EuAmZrVO6 [Cm] by r2SCAN+U → europium 5d density of states at the Fermi energy per eV per europium atom 0.047, europium 4f density of states at the Fermi energy per eV per europium atom 4.32, americium 6d density of states at the Fermi energy per eV per americium atom 0.097, americium 5f density of states at the Fermi energy per eV per americium atom 3.11, zirconium 4d density of states at the Fermi energy per eV per zirconium atom 0.034, vanadium 3d density of states at the Fermi energy per eV per vanadium atom 0.32
TiMnPd4 [C2/m] by DFT (r2SCAN) → titanium 3d density of states at the Fermi energy per eV per titanium atom 0.94, manganese 3d density of states at the Fermi energy per eV per manganese atom 0.28, palladium 4d density of states at the Fermi energy per eV per palladium atom 0.19
LiBa2Cu3Sb4 [P-4m2] by DFT (r2SCAN) → barium 5d density of states at the Fermi energy per eV per barium atom 0.19, copper 3d density of states at the Fermi energy per eV per copper atom 0.19, antimony 5s density of states at the Fermi energy per eV per antimony atom 0.030, antimony 5p density of states at the Fermi energy per eV per antimony atom 0.56
MnPt5Zn6 [Cmmm] by DFT (r2SCAN) → manganese 3d density of states at the Fermi energy per eV per manganese atom 0.40, platinum 5d density of states at the Fermi energy per eV per platinum atom 0.17, zinc 3d density of states at the Fermi energy per eV per zinc atom 0.009
La4O2Se3 [C2/m] by DFT (r2SCAN) → lanthanum 5d density of states at the Fermi energy per eV per lanthanum atom 0.59, lanthanum 4f density of states at the Fermi energy per eV per lanthanum atom 0.13, oxygen 2p density of states at the Fermi energy per eV per oxygen atom 0.045, selenium 4p density of states at the Fermi energy per eV per selenium atom 0.042
Pt6B [Fddd] by DFT (r2SCAN) → platinum 5d density of states at the Fermi energy per eV per platinum atom 1.07, boron 2p density of states at the Fermi energy per eV per boron atom 0.081
GaSn4Se6 [Cc] by r2SCAN+rVV10 → gallium 4s density of states at the Fermi energy per eV per gallium atom 0.009, gallium 4p density of states at the Fermi energy per eV per gallium atom 0.030, tin 5s density of states at the Fermi energy per eV per tin atom 0.095, tin 5p density of states at the Fermi energy per eV per tin atom 0.052, selenium 4p density of states at the Fermi energy per eV per selenium atom 0.13
LaNiPdGa [P-3m1] by DFT (r2SCAN) → lanthanum 5d density of states at the Fermi energy per eV per lanthanum atom 0.60, lanthanum 4f density of states at the Fermi energy per eV per lanthanum atom 0.088, nickel 3d density of states at the Fermi energy per eV per nickel atom 0.45, palladium 4d density of states at the Fermi energy per eV per palladium atom 0.15, gallium 4s density of states at the Fermi energy per eV per gallium atom 0.040, gallium 4p density of states at the Fermi energy per eV per gallium atom 0.59
Ti2IrN [R-3m] by DFT (r2SCAN) → titanium 3d density of states at the Fermi energy per eV per titanium atom 0.86, iridium 5d density of states at the Fermi energy per eV per iridium atom 0.68, nitrogen 2p density of states at the Fermi energy per eV per nitrogen atom 0.076
Mn2Se3S [Pm] by r2SCAN+rVV10 → manganese 3d density of states at the Fermi energy per eV per manganese atom 0.18, selenium 4p density of states at the Fermi energy per eV per selenium atom 0.26, sulfur 3p density of states at the Fermi energy per eV per sulfur atom 0.23
BaAuSn2 [C2/c] by DFT (r2SCAN) → barium 5d density of states at the Fermi energy per eV per barium atom 0.32, gold 5d density of states at the Fermi energy per eV per gold atom 0.10, tin 5s density of states at the Fermi energy per eV per tin atom 0.036, tin 5p density of states at the Fermi energy per eV per tin atom 0.40
Zr4NiGa3 [Pmm2] by DFT (r2SCAN) → zirconium 4d density of states at the Fermi energy per eV per zirconium atom 1.07, nickel 3d density of states at the Fermi energy per eV per nickel atom 0.68, gallium 4s density of states at the Fermi energy per eV per gallium atom 0.011, gallium 4p density of states at the Fermi energy per eV per gallium atom 0.23
LaPt4CuGa2 [R-3m] by DFT (r2SCAN) → lanthanum 5d density of states at the Fermi energy per eV per lanthanum atom 0.43, lanthanum 4f density of states at the Fermi energy per eV per lanthanum atom 0.081, platinum 5d density of states at the Fermi energy per eV per platinum atom 0.18, copper 3d density of states at the Fermi energy per eV per copper atom 0.12, gallium 4s density of states at the Fermi energy per eV per gallium atom 0.053, gallium 4p density of states at the Fermi energy per eV per gallium atom 0.29
Co2MnGa [P4/mmm] by DFT (r2SCAN) → cobalt 3d density of states at the Fermi energy per eV per cobalt atom 0.82, manganese 3d density of states at the Fermi energy per eV per manganese atom 0.53, gallium 4s density of states at the Fermi energy per eV per gallium atom 0.042, gallium 4p density of states at the Fermi energy per eV per gallium atom 0.16
Co2Ni8Ge [C2/m] by DFT (r2SCAN) → cobalt 3d density of states at the Fermi energy per eV per cobalt atom 1.07, nickel 3d density of states at the Fermi energy per eV per nickel atom 0.87, germanium 4s density of states at the Fermi energy per eV per germanium atom 0.078, germanium 4p density of states at the Fermi energy per eV per germanium atom 0.25
Ti3Se2S4 [P3m1] by r2SCAN+rVV10 → titanium 3d density of states at the Fermi energy per eV per titanium atom 0.24, selenium 4p density of states at the Fermi energy per eV per selenium atom 0.062, sulfur 3p density of states at the Fermi energy per eV per sulfur atom 0.040
CuAu8Ge2 [C2/m] by DFT (r2SCAN) → copper 3d density of states at the Fermi energy per eV per copper atom 0.11, gold 5d density of states at the Fermi energy per eV per gold atom 0.096, germanium 4s density of states at the Fermi energy per eV per germanium atom 0.10, germanium 4p density of states at the Fermi energy per eV per germanium atom 0.48
Ca3AlSi3 [C2/m] by DFT (r2SCAN) → calcium 3d density of states at the Fermi energy per eV per calcium atom 0.29, aluminum 3p density of states at the Fermi energy per eV per aluminum atom 0.14, silicon 3p density of states at the Fermi energy per eV per silicon atom 0.15
RuPt3 [P4/mmm] by DFT (r2SCAN) → ruthenium 4d density of states at the Fermi energy per eV per ruthenium atom 1.82, platinum 5d density of states at the Fermi energy per eV per platinum atom 0.89
Mn2Pd6Cu [P42/mnm] by DFT (r2SCAN) → manganese 3d density of states at the Fermi energy per eV per manganese atom 0.11, palladium 4d density of states at the Fermi energy per eV per palladium atom 0.30, copper 3d density of states at the Fermi energy per eV per copper atom 0.090
Pt2InGa [P21/m] by DFT (r2SCAN) → platinum 5d density of states at the Fermi energy per eV per platinum atom 0.14, indium 5s density of states at the Fermi energy per eV per indium atom 0.072, indium 5p density of states at the Fermi energy per eV per indium atom 0.23, gallium 4s density of states at the Fermi energy per eV per gallium atom 0.078, gallium 4p density of states at the Fermi energy per eV per gallium atom 0.23
Y3Ru2Pd [P4/mmm] by DFT (r2SCAN) → yttrium 4d density of states at the Fermi energy per eV per yttrium atom 0.36, ruthenium 4d density of states at the Fermi energy per eV per ruthenium atom 0.29, palladium 4d density of states at the Fermi energy per eV per palladium atom 0.079
Ca2Co2Ir3B4 [Fmmm] by DFT (r2SCAN) → calcium 3d density of states at the Fermi energy per eV per calcium atom 0.18, cobalt 3d density of states at the Fermi energy per eV per cobalt atom 0.61, iridium 5d density of states at the Fermi energy per eV per iridium atom 0.49, boron 2p density of states at the Fermi energy per eV per boron atom 0.33
Pu2BrF4 [R-3m] by r2SCAN+U → plutonium 6d density of states at the Fermi energy per eV per plutonium atom 0.045, plutonium 5f density of states at the Fermi energy per eV per plutonium atom 3.52, bromine 4p density of states at the Fermi energy per eV per bromine atom 0.028, fluorine 2p density of states at the Fermi energy per eV per fluorine atom 0.024
PdCuAuZn [F-43m] by DFT (r2SCAN) → palladium 4d density of states at the Fermi energy per eV per palladium atom 0.25, copper 3d density of states at the Fermi energy per eV per copper atom 0.11, gold 5d density of states at the Fermi energy per eV per gold atom 0.084, zinc 3d density of states at the Fermi energy per eV per zinc atom 0.008
La5CoAu2N [Cmc21] by DFT (r2SCAN) → lanthanum 5d density of states at the Fermi energy per eV per lanthanum atom 0.78, lanthanum 4f density of states at the Fermi energy per eV per lanthanum atom 0.077, cobalt 3d density of states at the Fermi energy per eV per cobalt atom 0.30, gold 5d density of states at the Fermi energy per eV per gold atom 0.044, nitrogen 2p density of states at the Fermi energy per eV per nitrogen atom 0.068
YRuZn [Pnma] by DFT (r2SCAN) → yttrium 4d density of states at the Fermi energy per eV per yttrium atom 0.36, ruthenium 4d density of states at the Fermi energy per eV per ruthenium atom 0.85, zinc 3d density of states at the Fermi energy per eV per zinc atom 0.020
Ca2GaAl [Cmcm] by DFT (r2SCAN) → calcium 3d density of states at the Fermi energy per eV per calcium atom 0.47, gallium 4s density of states at the Fermi energy per eV per gallium atom 0.028, gallium 4p density of states at the Fermi energy per eV per gallium atom 0.47, aluminum 3p density of states at the Fermi energy per eV per aluminum atom 0.43
Sc2RuAg3 [P4/mmm] by DFT (r2SCAN) → scandium 3d density of states at the Fermi energy per eV per scandium atom 0.36, ruthenium 4d density of states at the Fermi energy per eV per ruthenium atom 0.23, silver 4d density of states at the Fermi energy per eV per silver atom 0.034
Ti2MoGe [P4/mmm] by DFT (r2SCAN) → titanium 3d density of states at the Fermi energy per eV per titanium atom 0.62, molybdenum 4d density of states at the Fermi energy per eV per molybdenum atom 0.29, germanium 4s density of states at the Fermi energy per eV per germanium atom 0.014, germanium 4p density of states at the Fermi energy per eV per germanium atom 0.19
Ca2TiIr3 [P63/mmc] by DFT (r2SCAN) → calcium 3d density of states at the Fermi energy per eV per calcium atom 0.32, titanium 3d density of states at the Fermi energy per eV per titanium atom 1.13, iridium 5d density of states at the Fermi energy per eV per iridium atom 0.66
Ba3Pt4Ge4 [Immm] by DFT (r2SCAN) → barium 5d density of states at the Fermi energy per eV per barium atom 0.43, platinum 5d density of states at the Fermi energy per eV per platinum atom 0.31, germanium 4s density of states at the Fermi energy per eV per germanium atom 0.038, germanium 4p density of states at the Fermi energy per eV per germanium atom 0.59